Calculated properties

Crystal  Symmetry  System  experiment  Functional  Remark  γ_surf [J/m2]
PW (11-20) surface  P-6m2  8.0 Å film  -  PET-OMAD-S (machine-learned potential)  -  2.51
rutile GeO2 (001) surface  -  5.8 Å film  -  PET-MAD-S 1.6 (machine-learned potential)  -  1.27
ordered Cd0.5Zn0.5S (11-20) surface  R3m  9.9 Å film  -  Stillinger-Weber (force field)  -  1.01
AlAsGaSb (11-20) surface  P3m1  4.1 Å film  -  LDA  -  0.60
Pd2Si (10-10) surface  P-62m  5.6 Å film  -  r²SCAN  doubtful: it includes the strain energy of another functional's geometry  1.59
LaO3Y (11-20) surface  P-3m1  5.7 Å film  -  PET-OMAD-S (machine-learned potential)  -  1.13
stishovite (SiO2)  P42/mnm  (110) surface, 6.0 Å film  SiO2 (amorphous): mean surface energy 0.259 J/m² (296 K, heat of solution)  SevenNet-0 (machine-learned potential)  -  0.93
PdSeTe (11-20) surface  P3m1  7.9 Å film  -  r²SCAN  -  0.69
I5La3Si (100) surface  P-1  7.8 Å film  -  PET-MAD-S 1.6 (machine-learned potential)  -  0.30
Mg2Si  Fm-3m  (111) surface, 11.0 Å film  -  MACE-MPA-0 (machine-learned potential)  -  0.66
AsGa3Sb2 (100) surface  Imm2  4.3 Å film  -  LDA  -  0.56
GeHfO4 (100) surface  Cmmm  9.8 Å film  -  GGA-PBE  doubtful: it includes the strain energy of another functional's geometry  0.90
CNbW (11-20) surface  P3m1  7.7 Å film  -  GGA-PBEsol  -  3.64
MoNTa (100) surface  P4/nmm  4.6 Å film  -  GGA-PBEsol  -  3.42
B2NP  R3m  (11-20) surface, 4.3 Å film  -  GGA-PBEsol  -  1.12
ordered Ge0.5Si0.5O2 (100) surface  P2_1  4.4 Å film  -  GGA-PBEsol  -  0.48